Calculated properties

## Cu1 P2 Pd1 Sr1 (I4̄m2, No. 119)
r²SCAN results
abs(C_Q) for Cu: 2.35 MHz
highest pure quadrupole resonance frequency of copper: 1.18 MHz
EFG V_zz (P): 7.38 ×10²¹ V/m²
EFG asymmetry parameter η at the P site: 0.06

## TiTaCAs (P-6m2)
r²SCAN results
CIELAB lightness L*: 76
CIELAB a*: 3
b* (CIELAB color): 2
CIELAB chroma C*: 4

## Bi1 In1 S3 (Ama2, No. 40)
r2SCAN+rVV10 results
EFG V_zz (Bi): 4.22 ×10²¹ V/m²
EFG asymmetry parameter η at the Bi site: 0.61
abs(C_Q) for Bi: 43.0 MHz
highest pure quadrupole resonance frequency of bismuth: 6.95 MHz
EFG V_zz (In): 9.58 ×10²¹ V/m²
EFG asymmetry parameter η at the In site: 0.27

## In9 Pd4 Sc11 (Cmmm, No. 65)
r²SCAN results
minimum Sc–Pd interatomic distance: 2.71 Å
minimum Pd–In interatomic distance: 2.93 Å
minimum Sc–In interatomic distance: 3.03 Å

## As1 Sb1 Se2 Sn4 (P2/m, No. 10)
r2SCAN+rVV10 results
ε′(633 nm): -18
dielectric loss factor ε″ at 633 nm wavelength: 40

## F4 Mn1 Sn1 (C2/c, No. 15)
r2SCAN+U results
hole effective mass along [010]: 4.6 m_e
valence-band hole effective mass at an angle of 6° to c: 4.7 m_e
hole effective mass at 6° from the normal to the bc plane: 20 m_e

## AuCu3-type PuPt₃
r²SCAN results
saturation magnetization: 0.72 T
P(E_F): 91 %

## Cl5 Cs1 Pd2 (Pnma, No. 62)
r2SCAN+rVV10 results
shear modulus of elasticity: 5.0 GPa
E: 13.8 GPa
Poisson's ratio ν: 0.37
volumetric mass density: 4.08 g cm⁻³
bulk modulus B: 17.3 GPa
universal anisotropy index A^U: 3.9

## Mg5Rh6Sn (Cmmm)
r²SCAN results
resistivity–mean free path product along the worst axis: 12.5 ×10⁻¹⁶ Ω m²

## C5H8O7P2S2 (C2/c)
r2SCAN+SOC results
hole-band spin splitting: 0.00 meV
α (VB spin splitting): 0.00 eV Å
spin splitting Δ_CB: 0.00 meV
spin-splitting coefficient α for conduction electrons: 0.00 eV Å

## Ba1 Ca3 Pd1 (I4mm, No. 107)
r2SCAN+rVV10 results
unscreened Drude plasma energy: 2.39 eV
minimum principal-axis bare plasma energy ħω_p,min: 2.11 eV
position of the lowest plasmon resonance: 7.40 eV
localised surface plasmon Q factor (−ε_1/ε_2) for 633 nm light: 0.89
solar absorptivity of the opaque material: 38 %
visible transmittance T_vis at a film thickness of 10 nm: 51 %

## Al6 Ni1 Pd5 (Immm, No. 71)
r²SCAN results
imaginary part of the interband dielectric function at 3 eV: 11
imaginary part of the interband dielectric function at 5 eV: 6.0